Simulation summary

[a mean-field microkinetic model on RPBE//rev-vdW-DF2 (worse than guessing on published processes)] thermal ALD of Ru on Ru(0001) from Ru(C2H5)Cp(CO)2, then O2, doses: 10 Pa for 2 s then 100 Pa for 10 s, with 5 s purges (remark: this model missed its lab check; the model has no sink for the precursor's carbon, so any that stays limits growth; no growth of Ru, with solid RuO2 favoured; that may be false, as this functional puts deposition too far uphill): net Ru growth per cycle (100 °C) = 0.00 atoms/nm², net Ru growth per cycle (200 °C) = 0.00 atoms/nm²